Calculated properties

Crystal & Symmetry & System & Method & Density [g/cm^3] & Crystal binding energy relative to isolated atoms [eV/atom] & Electronic density of states at the Fermi level N(E$_F$) [per eV per atom] \\
\hline
orthorhombic FeHfSi & Pnma & no spin & r2SCAN & 10.14 & 5.86 & 0.251 \\